Calculated properties

a-HfSiO4, one He atom, most favorable site in one cell, center to nearest glass atom 3.15 Å before insertion, shortest contact after insertion 3.15 Å for He–O by rev-vdW-DF2 on r2SCAN+rVV10 geometries (remark: not checked against measurements; a learned potential made the glass) → solution energy E_sol (gas-phase reference, negative = bound) -0.06 eV
B-substituted anatase TiO2 with 2 B on the Ti sublattice and 1 vacancy on the O sublattice per 12 f.u., most stable arrangement identified, P1 cell fully relaxed at 0 GPa, ideal anatase axis convention with a ≤ b by PBEsol on r2SCAN+rVV10 geometries (remark: this method missed its lab check) → electronic contribution to the permittivity along a 5.74, high-frequency relative permittivity ε∞ in the b direction 5.66, optical-frequency dielectric constant for E ∥ c 5.35
diamond cubic Si (Fd-3m), interstitial Au, charge 0, spin 1/2, about Td symmetry, nucleus: Si with 4 Si at 2.35 to 2.36 Å, 4.55 Å from the atom with the most spin, mean of 12 alike by PBEsol on HSE06 geometries (remark: this charge is never the stable one; probably depends on the cell's size) → site spin magnetisation (Voronoi-cell integration) 0.010 electrons
amorphous InGaZnO4 of low density (5.53 g/cm³), O atom (bonded to 2 Ga and 1 Zn; 3.13 Å from the defect) at interstitial H (charge +1; as a hydroxyl; nearest metals Zn at 2.3 Å, Zn at 2.4 Å, In at 2.5 Å, Ga at 2.7 Å and Ga at 3.4 Å) by r2SCAN meta-GGA (remark: such values missed their lab check; a learned potential made the glass) → electric quadrupole coupling constant C_Q of the O-17 nucleus 5.50 MHz, η (EFG) 0.69